Simulation summary

When CB electrons in Ga3AlN4 (No. 8) is calculated with PBEsol on HSE06 bands, the total DOS mass m_d* at T = 300 K is 0.23 m_e, the effective density of states (300 K) is 0.28 ×10¹⁹ per cm³, the modeled Seebeck coefficient at a carrier concentration of 1 × 10¹⁸ cm⁻³ and 300 K is -270 μV/K, the PF_max (model, 300 K) is 20 μW/(cm K²), the high-frequency dielectric constant is 4.80 and the static dielectric constant is 9.3.

We ran PBEsol on HSE06 bands+SOC on CB electrons in wurtzite indium phosphide and found that its total DOS mass m_d* at T = 300 K is 0.094 m_e, its effective density of states (300 K) is 0.073 ×10¹⁹ per cm³, its modeled Seebeck coefficient at a carrier concentration of 1 × 10¹⁸ cm⁻³ and 300 K is -160 μV/K, its PF_max (model, 300 K) is 15 μW/(cm K²), its high-frequency dielectric constant is 9.30 and its static dielectric constant is 12.0.

We ran PBEsol on HSE06 bands+SOC on p-type transport in chalcopyrite CuBS2 (remark: The power factor isn't converged with the carriers' mesh of wavevectors) and found that its total DOS mass m_d* at T = 300 K is 0.79 m_e, its effective density of states (300 K) is 1.8 ×10¹⁹ per cm³, its modeled Seebeck coefficient at a carrier concentration of 1 × 10¹⁸ cm⁻³ and 300 K is 420 μV/K, its PF_max (model, 300 K) is 33 μW/(cm K²), its high-frequency dielectric constant is 7.30 and its static dielectric constant is 8.5.

We ran PBEsol on HSE06 bands+SOC on p-type transport in In7AlP8 (No. 216) and found that its total DOS mass m_d* at T = 300 K is 1.0 m_e, its effective density of states (300 K) is 2.6 ×10¹⁹ per cm³, its modeled Seebeck coefficient at a carrier concentration of 1 × 10¹⁸ cm⁻³ and 300 K is 460 μV/K, its PF_max (model, 300 K) is 21 μW/(cm K²), its high-frequency dielectric constant is 9.00 and its static dielectric constant is 11.8.